Simulation summary

Task: estimate the r²SCAN result for a substitutional Sn impurity at the In site in zinc-blende indium monoarsenide (F-43m) (defect charge of +1) (remark: the host's gap nearly or wholly closes in this functional).
Answer: Sn–As stretching force constant for the 4 nearest As neighbors 5.4 eV/Å²